{"formula": "cubic TiFe₄Ir", "sg": "No. 216", "case": "uniaxial [001] strain of +2.4%", "xc": "HSE06", "remark": "doubtful", "calculated electronic band gap [eV]": 0.00}